First-principles data

When the cadmium mercury zinc sulfide CdHgZnS3 (P3m1) is calculated with PET-MAD-S 1.6 (machine-learned potential), the elastic stiffness c44 is 16.45 GPa, the VRH Poisson's ratio is 0.364, the polycrystalline P-wave velocity is 3.907 km s⁻¹, the transverse elastic wave velocity in the polycrystal is 1.808 km s⁻¹ and the Debye temperature (elastic) is 211.4 K. We ran DFT (LDA) on intermetallic BaBi3 (Pm-3m) and found that its enthalpy of formation is -0.54 eV/atom. When SrTaP2Cl (Ima2) is calculated with DFT-PBEsol, the D(E) averaged from about 0.2 eV below to about 0.2 eV above EF is 0.186 states/eV per atom. We ran DFT (LDA) on tetragonal zirconium oxide sulfide (P4/nmm) ((001) in-plane biaxial strain of +2%) (remark: without LO-TO splitting) and found that its ω_max(Γ) is 553 cm-1. When CdZn5STe5 (P3m1) is calculated with SevenNet-l3i5 (machine-learned potential), the K0 is 43 GPa. When GaAlAsBi (I212121) ((001) in-plane biaxial strain of +1%) is calculated with DFT (LDA), the cell volume per atom is 26.4 Å³/atom. We ran AM05 on ordered Hg0.375Zn0.625S (P3m1) and found that its electron effective mass m* is 0.10 m_e. When Hg2AsCl (R3m) is calculated with r²SCAN+D3(BJ) (remark: doubtful: it includes the strain energy of another functional's geometry), the enthalpy of formation is -0.20 eV/atom. When a sheet of NbMoS4 is calculated with PET-MAD-S 1.6 (machine-learned potential), the enthalpy of formation is -1.11 eV/atom. When PdS (P63/mmc) is calculated with DFT (r2SCAN), the D(E) averaged from about 0.2 eV below to about 0.2 eV above EF is 0.496 states/eV per atom and the mean magnitude of the group velocity on the Fermi surface is 3.662 10⁵ m/s. We ran DFT (r2SCAN) on a sheet of dialuminum tritelluride and found that its enthalpy of formation is -0.42 eV/atom. When TaSiC2 (P-4m2) is calculated with MACE-MPA-0 (machine-learned potential), the lowest zone-center optical phonon frequency (negative if imaginary) is 173.4 cm-1. When YN (P63/mmc) is calculated with PET-MAD-S 1.6 (machine-learned potential), the enthalpy of formation is -1.91 eV/atom. Measurements on YN (Fm-3m) find a formation enthalpy of -1.56 eV/atom (298 K). We ran rigid-ion Morse (force field) on SrGe2O5 (P-1) (remark: doubtful) and found that its Voigt–Reuss–Hill shear modulus is 43.77 GPa, its VRH Young's modulus is 118.7 GPa, its VRH Poisson's ratio is 0.356, its polycrystalline P-wave velocity is 6.123 km s⁻¹, its transverse elastic wave velocity in the polycrystal is 2.896 km s⁻¹ and its Debye temperature (elastic) is 418.7 K. We ran DFT-PBEsol on Sn4Ge3Si5 (Cm) (external pressure of 4 GPa) and found that its cell volume per atom is 25.1 Å³/atom. We ran PBE+U on the europium tantalum oxide Eu5Ta4O15 (P-3m1) and found that its cell parameter a is 5.709 angstrom and its lattice parameter c is 11.66 angstrom. When NbSiAs (P4/nmm) is calculated with MACE-MPA-0 (machine-learned potential), the lowest zone-center optical phonon frequency (negative if imaginary) is 121.3 cm-1. When rock-salt NaCl is calculated with DFT (r2SCAN), the electron effective mass m* is 0.41 m_e. We ran DFT-PBE on the vanadium tin sulfide VSnS4 (P2/m) and found that its D(E) averaged from about 0.2 eV below to about 0.2 eV above EF is 0.453 states/eV per atom, its degree of spin polarisation around EF is 61.75 % and its maximum site-projected spin moment is 1.063 μB. We ran PET-OMat-S (machine-learned potential) on ordered Hf0.5Ti0.5S2 (I-4m2) ((100) biaxial strain, ε∥ = +1.5%, ε⊥ = 0) and found that its elastic strain energy is 3.992 meV/atom and its half-trace of the in-plane stress tensor (compression negative) is 1.861 GPa. We ran LAK on MgCd2ZnO4 (Pm) (+3.6% biaxial strain in the (001) plane) and found that its calculated Eg (direct) is 1.155 eV. We ran DFT (LDA) on ordered W0.5Mo0.5O2 (P-6m2) (uniaxial strain ∥ [1-100]: -0.5%) and found that its cell volume per atom is 10.7 Å³/atom. When Pd4Au3Ag (C2/m) (+1.5% biaxial strain in the (100) plane) is calculated with DFT-PBE (remark: doubtful), the elastic strain energy is 3.615 meV/atom. We ran rev-vdW-DF2 on the titanium tungsten carbide Ti4WC5 (R-3m) and found that its D(E) averaged from about 0.2 eV below to about 0.2 eV above EF is 0.246 states/eV per atom.